Calculated properties

HfSSe (space group P21/m, #11), uniaxial [001] strain of +1.6% | HSE06 | theoretical band gap: 1.30 eV
GeSc2Se2Te2 (space group Imm2, #44) | PET-OMat-S (machine-learned potential) | volume: 26.9 Å³ per atom
HfTaV4 (space group R-3m, #166), -3% (11-20) biaxial strain | GGA-PBE | energy relative to the unstrained cell: 10.21 meV/atom | mean in-plane stress, positive in tension: -4.559 GPa
Be2YN2Cl (space group P-6m2) | MS2 | mean electron effective mass: 1.13 electron masses
CaCuV4O12 (space group P-1, #2), +0.75% (001) biaxial strain | LDA | largest spin moment on one atom: 0.000 μB
Mn2Co2PdNi3 (space group Pmm2, #25) | PET-OMat-S (machine-learned potential) | formation energy: -0.05 eV per atom
HgZn5STe5 (space group P3m1, #156) | PET-MAD-S 1.6 (machine-learned potential) | formation energy: -0.54 eV per atom
PbZnTe2 (space group R-3m, #166), at 4 gigapascals | r²SCAN | lattice constant a: 4.190 Å | lattice constant c: 21.21 Å | density: 8.153 g/cm³ | mean distance to the nearest neighbour: 2.926 Å | shortest distance from Zn to its first shell of neighbours: 2.847 Å | longest distance from Zn to its first shell of neighbours: 2.847 Å